Compound & Symmetry & Case & Theory & Remark & Result \\
\hline
Mg$_{2}$CdZnO$_{4}$ & I$\bar{4}$2m, no. 121 & valence-band holes & HSE06 with spin–orbit coupling & - & Seebeck coefficient at 300 K (doping 1e+18 per cm³) 670 μV/K; Seebeck coefficient at 300 K (doping 1e+19 per cm³) 472 μV/K; Seebeck coefficient at 300 K (doping 1e+20 per cm³) 278 μV/K; Seebeck coefficient at 300 K (doping 1e+21 per cm³) 117 μV/K \\
weberite lead antimonate & Ima2, no. 46 & valence-band holes & HSE06 with spin–orbit coupling & - & Seebeck coefficient at 300 K (doping 1e+18 per cm³) 728 μV/K; Seebeck coefficient at 300 K (doping 1e+19 per cm³) 530 μV/K; Seebeck coefficient at 300 K (doping 1e+20 per cm³) 332 μV/K; Seebeck coefficient at 300 K (doping 1e+21 per cm³) 140 μV/K \\
CuNbO$_{3}$ & P2$_{1}$/c, no. 14 & valence-band holes & r²SCAN with spin–orbit coupling & The undoped crystal's own electrons and holes change the coefficient by 10 μV/K or more up to 10¹⁸ per cm³ at 600 K and up to 10²⁰ at 900 K, and the second set's often at heavier doping and lower temperature too. Those values, of which some even have their sign reversed, hang on the gap, and on giving electrons and holes the same relaxation time. r2SCAN usually makes a gap too narrow. HSE06 gives these bands a gap of 1.80 eV & Seebeck coefficient at 300 K (doping 1e+18 per cm³) 729 μV/K; Seebeck coefficient at 300 K (doping 1e+19 per cm³) 530 μV/K; Seebeck coefficient at 300 K (doping 1e+20 per cm³) 333 μV/K; Seebeck coefficient at 300 K (doping 1e+21 per cm³) 145 μV/K \\
ZnGa2TeSe3 & P1 & holes & r²SCAN with spin–orbit coupling & - & Seebeck coefficient at 300 K (doping 1e+18 per cm³) 434 μV/K; Seebeck coefficient at 300 K (doping 1e+19 per cm³) 247 μV/K; Seebeck coefficient at 300 K (doping 1e+20 per cm³) 107 μV/K; Seebeck coefficient at 300 K (doping 1e+21 per cm³) 50 μV/K \\
Ta$_{3}$Ru$_{5}$B$_{2}$ & P4/mbm, no. 127 & valence-band holes & r²SCAN with spin–orbit coupling & The undoped crystal's own electrons and holes change the coefficient by 10 μV/K or more up to 10²¹ per cm³ at 300 K, up to 10²¹ at 600 K and up to 10²¹ at 900 K, and the second set's often at heavier doping and lower temperature too. Those values, of which some even have their sign reversed, hang on the overlap, and on giving electrons and holes the same relaxation time. r2SCAN can close a real gap. HSE06 gives these bands no gap & Seebeck coefficient at 300 K (doping 1e+18 per cm³) -3 μV/K; Seebeck coefficient at 300 K (doping 1e+19 per cm³) -3 μV/K; Seebeck coefficient at 300 K (doping 1e+20 per cm³) -3 μV/K; Seebeck coefficient at 300 K (doping 1e+21 per cm³) -2 μV/K \\
TmMgSn & I4/mmm, no. 139 & valence-band holes & r²SCAN with spin–orbit coupling & The undoped crystal's own electrons and holes change the coefficient by 10 μV/K or more up to 10²⁰ per cm³ at 300 K, up to 10²¹ at 600 K and up to 10²¹ at 900 K, and the second set's often at heavier doping and lower temperature too. Those values hang on the overlap, and on giving electrons and holes the same relaxation time. r2SCAN can close a real gap. In the DFT code and without spin-orbit coupling, HSE06 gives these bands no gap & Seebeck coefficient at 300 K (doping 1e+18 per cm³) 5 μV/K; Seebeck coefficient at 300 K (doping 1e+19 per cm³) 5 μV/K; Seebeck coefficient at 300 K (doping 1e+20 per cm³) 5 μV/K; Seebeck coefficient at 300 K (doping 1e+21 per cm³) 3 μV/K \\
cubic Sc2O3 & Ia-3 & electrons & r²SCAN with spin–orbit coupling & - & Seebeck coefficient at 300 K (doping 1e+18 per cm³) -510 μV/K; Seebeck coefficient at 300 K (doping 1e+19 per cm³) -314 μV/K; Seebeck coefficient at 300 K (doping 1e+20 per cm³) -136 μV/K; Seebeck coefficient at 300 K (doping 1e+21 per cm³) -37 μV/K \\
tetragonal PbTiO3 & P4mm & holes & HSE06 with spin–orbit coupling & - & Seebeck coefficient at 300 K (doping 1e+18 per cm³) 486 μV/K; Seebeck coefficient at 300 K (doping 1e+19 per cm³) 290 μV/K; Seebeck coefficient at 300 K (doping 1e+20 per cm³) 115 μV/K; Seebeck coefficient at 300 K (doping 1e+21 per cm³) 29 μV/K \\
CaGa2 & P63/mmc & electrons & HSE06 with spin–orbit coupling & - & Seebeck coefficient at 300 K (doping 1e+18 per cm³) -10 μV/K; Seebeck coefficient at 300 K (doping 1e+19 per cm³) -10 μV/K; Seebeck coefficient at 300 K (doping 1e+20 per cm³) -11 μV/K; Seebeck coefficient at 300 K (doping 1e+21 per cm³) -19 μV/K \\
Cu$_{2}$MgSiSe$_{2}$S$_{2}$ & C2, no. 5 & valence-band holes & HSE06 with spin–orbit coupling & - & Seebeck coefficient at 300 K (doping 1e+18 per cm³) 556 μV/K; Seebeck coefficient at 300 K (doping 1e+19 per cm³) 362 μV/K; Seebeck coefficient at 300 K (doping 1e+20 per cm³) 191 μV/K; Seebeck coefficient at 300 K (doping 1e+21 per cm³) 93 μV/K \\
SbSiTe3 & R-3 & n-type conduction & r²SCAN with spin–orbit coupling & The undoped crystal's own electrons and holes change the coefficient by 10 μV/K or more up to 10¹⁸ per cm³ at 600 K and up to 10¹⁹ at 900 K, and the second set's often at heavier doping and lower temperature too. Those values hang on the gap, and on giving electrons and holes the same relaxation time. r2SCAN usually makes a gap too narrow. HSE06 gives these bands a gap of 0.66 eV & Seebeck coefficient at 300 K (doping 1e+18 per cm³) -277 μV/K; Seebeck coefficient at 300 K (doping 1e+19 per cm³) -120 μV/K; Seebeck coefficient at 300 K (doping 1e+20 per cm³) -81 μV/K; Seebeck coefficient at 300 K (doping 1e+21 per cm³) -44 μV/K \\
Ba5ZrN4F2 & Amm2 & electrons & HSE06 with spin–orbit coupling & - & Seebeck coefficient at 300 K (doping 1e+18 per cm³) -426 μV/K; Seebeck coefficient at 300 K (doping 1e+19 per cm³) -234 μV/K; Seebeck coefficient at 300 K (doping 1e+20 per cm³) -82 μV/K; Seebeck coefficient at 300 K (doping 1e+21 per cm³) -22 μV/K \\
LiBaBS$_{3}$ & P2$_{1}$/c, no. 14 & conduction electrons & HSE06 with spin–orbit coupling & - & Seebeck coefficient at 300 K (doping 1e+18 per cm³) -457 μV/K; Seebeck coefficient at 300 K (doping 1e+19 per cm³) -263 μV/K; Seebeck coefficient at 300 K (doping 1e+20 per cm³) -99 μV/K; Seebeck coefficient at 300 K (doping 1e+21 per cm³) -31 μV/K \\
Sr$_{6}$YAl(BO$_{3}$)$_{6}$ & R$\bar{3}$, no. 148 & valence-band holes & r²SCAN with spin–orbit coupling & The holes are so heavy that they may hop rather than move in bands, which the calculation assumes & Seebeck coefficient at 300 K (doping 1e+18 per cm³) 791 μV/K; Seebeck coefficient at 300 K (doping 1e+19 per cm³) 592 μV/K; Seebeck coefficient at 300 K (doping 1e+20 per cm³) 394 μV/K; Seebeck coefficient at 300 K (doping 1e+21 per cm³) 195 μV/K \\
In$_{2}$AsP & P$\bar{4}$m2, no. 115 & conduction electrons & HSE06 with spin–orbit coupling & - & Seebeck coefficient at 300 K (doping 1e+18 per cm³) -144 μV/K; Seebeck coefficient at 300 K (doping 1e+19 per cm³) -44 μV/K \\
8H-silicon carbide & - & conduction electrons & HSE06 with spin–orbit coupling & - & Seebeck coefficient at 300 K (doping 1e+18 per cm³) -476 μV/K; Seebeck coefficient at 300 K (doping 1e+19 per cm³) -282 μV/K; Seebeck coefficient at 300 K (doping 1e+20 per cm³) -116 μV/K; Seebeck coefficient at 300 K (doping 1e+21 per cm³) -30 μV/K \\
Li$_{2}$AlO(BO$_{3}$) & P2$_{1}$/c, no. 14 & conduction electrons & HSE06 with spin–orbit coupling & - & Seebeck coefficient at 300 K (doping 1e+18 per cm³) -421 μV/K; Seebeck coefficient at 300 K (doping 1e+19 per cm³) -229 μV/K; Seebeck coefficient at 300 K (doping 1e+20 per cm³) -77 μV/K \\
double perovskite Ba$_{2}$InSbO$_{6}$ & - & conduction electrons & r²SCAN with spin–orbit coupling & - & Seebeck coefficient at 300 K (doping 1e+18 per cm³) -296 μV/K; Seebeck coefficient at 300 K (doping 1e+19 per cm³) -122 μV/K; Seebeck coefficient at 300 K (doping 1e+20 per cm³) -32 μV/K \\
CsSb(PO$_{4}$)$_{2}$ & P$\bar{3}$, no. 147 & conduction electrons & r²SCAN with spin–orbit coupling & - & Seebeck coefficient at 300 K (doping 1e+18 per cm³) -507 μV/K; Seebeck coefficient at 300 K (doping 1e+19 per cm³) -312 μV/K; Seebeck coefficient at 300 K (doping 1e+20 per cm³) -138 μV/K; Seebeck coefficient at 300 K (doping 1e+21 per cm³) -27 μV/K \\
Ga$_{2}$Si$_{2}$O$_{7}$ & P2$_{1}$/c, no. 14 & conduction electrons & r²SCAN with spin–orbit coupling & - & Seebeck coefficient at 300 K (doping 1e+18 per cm³) -378 μV/K; Seebeck coefficient at 300 K (doping 1e+19 per cm³) -189 μV/K; Seebeck coefficient at 300 K (doping 1e+20 per cm³) -56 μV/K \\
3R-molybdenum ditelluride & - & conduction electrons & HSE06 with spin–orbit coupling & - & Seebeck coefficient at 300 K (doping 1e+18 per cm³) -566 μV/K; Seebeck coefficient at 300 K (doping 1e+19 per cm³) -375 μV/K; Seebeck coefficient at 300 K (doping 1e+20 per cm³) -211 μV/K; Seebeck coefficient at 300 K (doping 1e+21 per cm³) -75 μV/K \\
Sr$_{2}$Bi$_{2}$O$_{5}$ & P2$_{1}$/m, no. 11 & valence-band holes & HSE06 with spin–orbit coupling & - & Seebeck coefficient at 300 K (doping 1e+18 per cm³) 622 μV/K; Seebeck coefficient at 300 K (doping 1e+19 per cm³) 424 μV/K; Seebeck coefficient at 300 K (doping 1e+20 per cm³) 227 μV/K; Seebeck coefficient at 300 K (doping 1e+21 per cm³) 70 μV/K \\
HfS2 & P21/m & holes & HSE06 with spin–orbit coupling & - & Seebeck coefficient at 300 K (doping 1e+18 per cm³) 510 μV/K; Seebeck coefficient at 300 K (doping 1e+19 per cm³) 315 μV/K; Seebeck coefficient at 300 K (doping 1e+20 per cm³) 146 μV/K; Seebeck coefficient at 300 K (doping 1e+21 per cm³) 69 μV/K \\
Na$_{2}$HgPb & F$\bar{4}$3m, no. 216 & valence-band holes & r²SCAN with spin–orbit coupling & The undoped crystal's own electrons and holes change the coefficient by 10 μV/K or more up to 10²⁰ per cm³ at 300 K, up to 10²¹ at 600 K and up to 10²¹ at 900 K, and the second set's often at heavier doping and lower temperature too. Those values, of which some even have their sign reversed, hang on the overlap, and on giving electrons and holes the same relaxation time. r2SCAN can close a real gap. HSE06 gives these bands no gap & Seebeck coefficient at 300 K (doping 1e+18 per cm³) -16 μV/K; Seebeck coefficient at 300 K (doping 1e+19 per cm³) -16 μV/K; Seebeck coefficient at 300 K (doping 1e+20 per cm³) -15 μV/K; Seebeck coefficient at 300 K (doping 1e+21 per cm³) 13 μV/K \\
CdInSbSe & R3m, no. 160 & conduction electrons & r²SCAN with spin–orbit coupling & The undoped crystal's own electrons and holes change the coefficient by 10 μV/K or more up to 10¹⁸ per cm³ at 300 K, up to 10¹⁹ at 600 K and up to 10¹⁹ at 900 K, and the second set's often at heavier doping and lower temperature too. Those values hang on the gap, and on giving electrons and holes the same relaxation time. r2SCAN usually makes a gap too narrow. HSE06 gives these bands a gap of 0.18 eV & Seebeck coefficient at 300 K (doping 1e+18 per cm³) -78 μV/K; Seebeck coefficient at 300 K (doping 1e+19 per cm³) -60 μV/K \\
Ba$_{3}$SrGe$_{2}$O$_{8}$ & P$\bar{3}$m1, no. 164 & valence-band holes & r²SCAN with spin–orbit coupling & The holes are so heavy that they may hop rather than move in bands, which the calculation assumes & Seebeck coefficient at 300 K (doping 1e+18 per cm³) 752 μV/K; Seebeck coefficient at 300 K (doping 1e+19 per cm³) 554 μV/K; Seebeck coefficient at 300 K (doping 1e+20 per cm³) 358 μV/K; Seebeck coefficient at 300 K (doping 1e+21 per cm³) 174 μV/K \\
CaYCuSeS2 & Cmcm & holes in the valence band & r²SCAN with spin–orbit coupling & - & Seebeck coefficient at 300 K (doping 1e+18 per cm³) 584 μV/K; Seebeck coefficient at 300 K (doping 1e+19 per cm³) 388 μV/K; Seebeck coefficient at 300 K (doping 1e+20 per cm³) 210 μV/K; Seebeck coefficient at 300 K (doping 1e+21 per cm³) 68 μV/K \\
In$_{2}$TiO$_{5}$ (indium titanate) & Pnma, no. 62 & valence-band holes & HSE06 with spin–orbit coupling & The holes are so heavy that they may hop rather than move in bands, which the calculation assumes & Seebeck coefficient at 300 K (doping 1e+18 per cm³) 782 μV/K; Seebeck coefficient at 300 K (doping 1e+19 per cm³) 583 μV/K; Seebeck coefficient at 300 K (doping 1e+20 per cm³) 385 μV/K; Seebeck coefficient at 300 K (doping 1e+21 per cm³) 189 μV/K \\
LuBiO$_{4}$ & C2/c, no. 15 & valence-band holes & r²SCAN with spin–orbit coupling & The undoped crystal's own electrons and holes change the coefficient by 10 μV/K or more up to 10¹⁹ per cm³ at 900 K, and the second set's often at heavier doping and lower temperature too. Those values, of which some even have their sign reversed, hang on the gap, and on giving electrons and holes the same relaxation time. r2SCAN usually makes a gap too narrow. HSE06 gives these bands a gap of 2.07 eV & Seebeck coefficient at 300 K (doping 1e+18 per cm³) 686 μV/K; Seebeck coefficient at 300 K (doping 1e+19 per cm³) 488 μV/K; Seebeck coefficient at 300 K (doping 1e+20 per cm³) 294 μV/K; Seebeck coefficient at 300 K (doping 1e+21 per cm³) 122 μV/K \\
RbNdSe$_{2}$ & R$\bar{3}$m, no. 166 & conduction electrons & HSE06 & - & Seebeck coefficient at 300 K (doping 1e+18 per cm³) -527 μV/K; Seebeck coefficient at 300 K (doping 1e+19 per cm³) -330 μV/K; Seebeck coefficient at 300 K (doping 1e+20 per cm³) -149 μV/K; Seebeck coefficient at 300 K (doping 1e+21 per cm³) -41 μV/K \\
In$_{4}$Sn$_{3}$O$_{12}$ & P1, no. 1 & conduction electrons & r²SCAN with spin–orbit coupling & - & Seebeck coefficient at 300 K (doping 1e+18 per cm³) -287 μV/K; Seebeck coefficient at 300 K (doping 1e+19 per cm³) -116 μV/K; Seebeck coefficient at 300 K (doping 1e+20 per cm³) -30 μV/K \\
CaCuSb & P6$_{3}$/mmc, no. 194 & conduction electrons & r²SCAN with spin–orbit coupling & The undoped crystal's own electrons and holes change the coefficient by 10 μV/K or more up to 10²⁰ per cm³ at 300 K, up to 10²¹ at 600 K and up to 10²¹ at 900 K, and the second set's often at heavier doping and lower temperature too. Those values hang on the overlap, and on giving electrons and holes the same relaxation time. r2SCAN can close a real gap. HSE06 gives these bands a gap of 0.11 eV & Seebeck coefficient at 300 K (doping 1e+18 per cm³) -45 μV/K; Seebeck coefficient at 300 K (doping 1e+19 per cm³) -61 μV/K; Seebeck coefficient at 300 K (doping 1e+20 per cm³) -129 μV/K; Seebeck coefficient at 300 K (doping 1e+21 per cm³) -87 μV/K \\